[r²SCAN] ZnSb2 in Pna21: ΔHf = -0.1 eV per atom
[r²SCAN] CsTi2SbO6 in P21/m: ΔHf = -2.7 eV per atom
[r²SCAN] Ag2BiZn2AlTe2O12 in I41/acd: ΔHf = -1.4 eV per atom
[r²SCAN] BiSbS3 in R3m: ΔHf = -0.3 eV per atom